Calculations on PtNiGe2 (Pmc21) (-1% uniaxial strain along [001]) with GGA-PBEsol yield a DOS within ~0.2 eV of EF of 0.297 states/eV per atom, an E(ε) − E(0) of 0.756 meV/atom and a uniaxial stress (tension positive) of -1.470 GPa.
With LDA (VWN), we obtain for HfTe2 (hafnium ditelluride) (#164) (under an applied pressure of 8 GPa) a DOS within ~0.2 eV of EF of 0.353 states/eV per atom and an average electron speed at the Fermi level of 6.472 10⁵ m/s.
Calculations on RuZr2N3 (#164) with AM05 yield a DOS within ~0.2 eV of EF of 0.345 states/eV per atom.
With GGA-PBEsol, we obtain for RbZr2PCl6 (#123) a DOS within ~0.2 eV of EF of 1.223 states/eV per atom.
With GGA-PBEsol, we obtain for alpha-tin (#227) (+1% biaxial strain in (001), no Poisson relaxation) a DOS within ~0.2 eV of EF of 0.073 states/eV per atom, an E(ε) − E(0) of 1.473 meV/atom and an average in-plane normal stress (+ tensile, − compressive) of 0.891 GPa.
Calculations on eta2-AlCu (#12) (under biaxial strain of +2.4% in the (001) plane) with DFT-LDA yield a DOS within ~0.2 eV of EF of 0.216 states/eV per atom, an E(ε) − E(0) of 12.43 meV/atom and an average in-plane normal stress (+ tensile, − compressive) of 6.007 GPa.
With GGA-PBEsol, we obtain for Hf4CN3 (#65) (under biaxial strain of +2% in the (100) plane) a DOS within ~0.2 eV of EF of 0.258 states/eV per atom, an E(ε) − E(0) of 15.82 meV/atom and an average in-plane normal stress (+ tensile, − compressive) of 10.67 GPa.
With PBE+D3(BJ), we obtain for SnGe3 (P3m1) (remark: doubtful) a DOS within ~0.2 eV of EF of 0.082 states/eV per atom.
With WC, we obtain for Ni3Zn3GaSb (#38) (+2.4% biaxial strain in (001), no Poisson relaxation) a DOS within ~0.2 eV of EF of 0.429 states/eV per atom.
With r²SCAN, we obtain for NbCoNiAl (#99) a DOS within ~0.2 eV of EF of 0.579 states/eV per atom, an average electron speed at the Fermi level of 3.865 10⁵ m/s, a spin polarization near EF of -3.92 % and a highest spin magnetic moment among all atomic sites of 0.413 Bohr magnetons.
Calculations on Mg2AgSn2 (#141) (same cell size and shape as Li2AgSn2) with GGA-PBEsol yield a DOS within ~0.2 eV of EF of 0.385 states/eV per atom.
Calculations on Hf2TiNbN4 (#160) (under biaxial strain of -2% in the (0001) plane) with GGA-PBE yield a DOS within ~0.2 eV of EF of 0.336 states/eV per atom.
With PBE+D3(BJ), we obtain for Ta2NbSe2Te4 (#8) (-1.5% axial strain in the [001] direction) a DOS within ~0.2 eV of EF of 0.355 states/eV per atom, an E(ε) − E(0) of 1.535 meV/atom and a uniaxial stress (tension positive) of -1.255 GPa.
Calculations on ordered HgTe0.6S0.4 (#139) with GGA-PBE yield a DOS within ~0.2 eV of EF of 0.455 states/eV per atom.
With DFT-LDA, we obtain for MoReSe4 (P-6m2) (at 4.5 GPa) a DOS within ~0.2 eV of EF of 0.509 states/eV per atom.
Calculations on ordered PtGe0.25Si0.75 (#6) ([010] axis strained by +1.6%, remaining dimensions unchanged) with rSCAN yield a DOS within ~0.2 eV of EF of 0.232 states/eV per atom.
Calculations on CoGe2NiSi4 (Pm) (on the lattice of CoPt2NiSi4) with GGA-PBE yield a DOS within ~0.2 eV of EF of 0.461 states/eV per atom.
Calculations on rutile ruthenium dioxide with revTPSS yield a DOS within ~0.2 eV of EF of 0.523 states/eV per atom.
With optB86b-vdW, we obtain for PdS2 (palladium disulfide) (#164) a DOS within ~0.2 eV of EF of 0.328 states/eV per atom and an average electron speed at the Fermi level of 4.262 10⁵ m/s.
Calculations on InAuAl2P4 (#25) (-2.4% axial strain in the [010] direction) with GGA-PBEsol yield a DOS within ~0.2 eV of EF of 0.305 states/eV per atom, an E(ε) − E(0) of 1.978 meV/atom and a uniaxial stress (tension positive) of -1.508 GPa.
With RPBE, we obtain for Ba2PNbO6 (#123) a DOS within ~0.2 eV of EF of 0.062 states/eV per atom.
Calculations on ordered NbAs0.5P0.5 (#44) (under biaxial strain of -1.5% in the (001) plane) with GGA-PBEsol yield a DOS within ~0.2 eV of EF of 0.177 states/eV per atom, an E(ε) − E(0) of 8.212 meV/atom and an average in-plane normal stress (+ tensile, − compressive) of -5.238 GPa.
With LAK, we obtain for HfTi2TaSi4 (#47) (under an applied pressure of 16 GPa) a DOS within ~0.2 eV of EF of 0.462 states/eV per atom.
Calculations on TaNbCN (#123) (+1.5% axial strain in the [001] direction) with GGA-PBEsol yield a DOS within ~0.2 eV of EF of 0.403 states/eV per atom and an average electron speed at the Fermi level of 8.145 10⁵ m/s.
Calculations on LiAgGa2Si2 (#164) with GGA-PBE yield a DOS within ~0.2 eV of EF of 0.208 states/eV per atom.
With GGA-PBE, we obtain for CuZn3O4 (#156) a DOS within ~0.2 eV of EF of 0.415 states/eV per atom and a highest spin magnetic moment among all atomic sites of 0.000 Bohr magnetons.
Calculations on CuCo2Ni (#25) with GGA-PBE yield a DOS within ~0.2 eV of EF of 1.070 states/eV per atom, an average electron speed at the Fermi level of 2.558 10⁵ m/s, a spin polarization near EF of -68.68 % and a highest spin magnetic moment among all atomic sites of 1.718 Bohr magnetons.
With GGA-PBEsol, we obtain for Ba2TiVS6 (#164) (under biaxial strain of +0.75% in the (11-20) plane) (remark: doubtful) a DOS within ~0.2 eV of EF of 0.296 states/eV per atom.
With optB88-vdW, we obtain for InSbS4 (#65) (remark: doubtful) a DOS within ~0.2 eV of EF of 0.216 states/eV per atom.
Calculations on Ag2CuSn (Pmn21) (-3.6% biaxial strain in the (001) plane, other dimensions held) with GGA-PBE yield a DOS within ~0.2 eV of EF of 0.251 states/eV per atom, an E(ε) − E(0) of 32.18 meV/atom and an average in-plane normal stress (+ tensile, − compressive) of -8.596 GPa.
Calculations on CsCl-type FeCo with GGA-PBEsol yield a DOS within ~0.2 eV of EF of 0.697 states/eV per atom, an average electron speed at the Fermi level of 3.932 10⁵ m/s, a spin polarization near EF of -54.28 % and a highest spin magnetic moment among all atomic sites of 2.812 Bohr magnetons. Experiment gives it an ordered moment of 2.9 μB (for Fe, ordered alloy, neutron diffraction and magnetometer).
With DFT-LDA, we obtain for an isolated sheet of MoReS4 a DOS within ~0.2 eV of EF of 0.547 states/eV per atom.